Computed values

- Zr$_2$TiPdNi$_3$P$_4$ (Pm): optPBE-vdW (remark: doubtful: it includes the strain energy of another functional's geometry) mixing enthalpy with respect to Pm Zr$_3$PdNi$_3$P$_4$ and Pm Ti$_3$PdNi$_3$P$_4$ 9.800 meV atom⁻¹